When a (010) slab of monoclinic Ga2Si2O7 [P2_1/c] (top layer 2 O, then Ga) is calculated with r2SCAN, the surface energy σ is 1.2 J m⁻².